Calculations on a (011)-oriented surface of SrLuCuS3 (space group Cmcm) with DFT-r2SCAN yield a surface formation energy of 0.59 J m⁻².
Calculations on a (10-14)-oriented surface of calcite-type aluminium orthoborate with r2SCAN+rVV10 yield a surface formation energy of 1.29 J m⁻².
With DFT-r2SCAN, we obtain for a (10-11)-oriented surface of TiP-type zirconium monophosphide a surface formation energy of 1.59 J m⁻².
Calculations on a (331)-oriented surface of half-Heusler YbNiBi with r2SCAN+rVV10 yield a surface formation energy of 1.30 J m⁻².
Calculations on a (111)-oriented surface of ZnIn2SnN4 (space group I-42m) with DFT-r2SCAN (remark: may be polar) yield a surface formation energy of 1.85 J m⁻².
With DFT-r2SCAN, we obtain for a (001)-oriented surface of BiScSe3 (space group Pnma) a surface formation energy of 0.12 J m⁻².
Calculations on a (10-11)-oriented surface of Zr2Fe3Al (space group P63/mmc) with DFT-r2SCAN yield a surface formation energy of 2.36 J m⁻².
Calculations on the (101) surface of Pt2Si (space group I4/mmm) with DFT-r2SCAN yield a surface formation energy of 1.40 J m⁻².
Calculations on a (112)-oriented surface of BaCd11 (space group I41/amd) with DFT-r2SCAN yield a surface formation energy of 0.73 J m⁻².
With DFT-r2SCAN, we obtain for a (110)-oriented surface of Zr3O3N2 (space group Cmcm) a surface formation energy of 1.10 J m⁻².
With DFT-r2SCAN, we obtain for a (111)-oriented surface of FePd6Bi (space group Fm-3m) a surface formation energy of 1.24 J m⁻².
Calculations on the (0001) surface of Si3Te4 (space group R-3m) with r2SCAN+rVV10 yield a surface formation energy of 0.18 J m⁻².
Calculations on a (10-13)-oriented surface of CdSb4Te7 (space group P-3m1) with r2SCAN+rVV10 yield a surface formation energy of 0.41 J m⁻².
With r2SCAN+rVV10, we obtain for the (111) surface of YPtSb (space group F-43m) (remark: may be polar) a surface formation energy of 1.68 J m⁻².
Calculations on a (211)-oriented surface of γ-Ag5Zn8 with DFT-r2SCAN yield a surface formation energy of 1.12 J m⁻².
Calculations on a (411)-oriented surface of CoNi8 (space group I4/mmm) with r2SCAN+rVV10 yield a surface formation energy of 2.83 J m⁻².
Calculations on the (001) surface of Cr2Mn3Ga (space group P4/mmm) with DFT-r2SCAN yield a surface formation energy of 1.43 J m⁻².
Calculations on the (0001) surface of LiGdZn2Ge2 (space group P63/mmc) with DFT-r2SCAN yield a surface formation energy of 0.64 J m⁻².
Calculations on a (01-15)-oriented surface of In3Te2 (space group R-3m) with RPBE yield a surface formation energy of 0.09 J m⁻².
Calculations on a (0001)-oriented surface of Ti8Hg4CN3 (space group P-3m1) with DFT-r2SCAN yield a surface formation energy of 1.76 J m⁻².
With DFT-r2SCAN, we obtain for a (11-20)-oriented surface of K6MgO4 (space group P63mc) a surface formation energy of 0.35 J m⁻².
Calculations on a (111)-oriented surface of SiPN3 (space group Cc) with DFT-r2SCAN (remark: may be polar) yield a surface formation energy of 2.22 J m⁻².
With r2SCAN+rVV10, we obtain for the (11-1) surface of patronite VS4 (space group C2/c) a surface formation energy of 0.16 J m⁻².
Calculations on a (221)-oriented surface of Ag2CdGeTe3Se (space group Cm) with DFT-r2SCAN yield a surface formation energy of 0.29 J m⁻².